DFT results

Compound, Space group, Theory, Remark, Average electron effective mass [m0]
LaLuTa2O8, C2, WC, doubtful, 1.32
Li2TiI6, "R-3, rhombohedral", DFT-LDA, doubtful, 1.36
Mg5S4Se, "R3m, rhombohedral", DFT (PBEsol), -, 0.24
Sn4PbGeS2Te4, Cm, r2SCAN meta-GGA, -, 0.21
Cs2KMoBr3F3, "Fmm2, orthorhombic", BEEF-vdW, doubtful, 1.20
Rb2SrPb2Se4, "C2/m, monoclinic", r2SCAN meta-GGA, -, 0.35
Cs3HF2, P-3m1, LAK, -, 0.50
Cs4TlF5, I4, LMBJ, doubtful, 2.53
MgCd4Se2Te3, I-4m2, HSE06 hybrid DFT, -, 0.12
Cd4STe3, "I-42m, tetragonal", HSEsol+SOC, -, 0.10
RbNa2P, "Pmmn, orthorhombic", TASK, -, 0.28
BaSrPdPtH8, "Cm, monoclinic", DFT (PBEsol), -, 0.31
Cs2TaSI5, "I4mm, tetragonal", optB88-vdW, doubtful, 0.90
RbLiCdS2, P3m1, PBEsol+D3(BJ), -, 0.20
InAl2NP2, "Imm2, orthorhombic", EV93, -, 0.20
MgCd3S2TeSe, Cm, rMGGAC, -, 0.22
Al4As3Sb, "R3m, rhombohedral", DFT-LDA, -, 0.35
SrCaLaTaO6, Cm, DFT (PBEsol), -, 0.84
Ag2SiSTe2, Cmc21, DFT (PBEsol), -, 0.11
Ag3AlGa2O6, C2/m, TASK, -, 0.44
CaSr2As2, "P-3m1, trigonal", DFT-LDA, -, 0.39
CaFeOSe, "P2_1, monoclinic", DFT (PBEsol), doubtful, 4.51
LiAlTe2 (lithium aluminum telluride), "P-3m1, trigonal", r2SCAN meta-GGA, -, 0.29
CaMgAgAlS4, "I-4, tetragonal", r2SCAN+D3(BJ), -, 0.28
CaZr2TeO8, "Cmmm, orthorhombic", HSEsol, -, 0.78
GaAlTeS, "P3m1, trigonal", DFT-LDA, doubtful, 0.45
LaAgF4, "P4/mmm, tetragonal", DFT (PBEsol), -, 0.56
BaPdBi2O6, "R3, rhombohedral", r2SCAN meta-GGA, -, 1.93
PdAl2F6, "Fm-3m, cubic", r2SCAN meta-GGA, -, 1.52
FrMnBr2Cl, "Cmcm, orthorhombic", MGGAC, not the ground state, 1.73
MgBi2O6, "P-31m, trigonal", DFT (PBEsol), -, 0.15
NaBr3, P-1, r2SCAN+SOC, doubtful, 0.36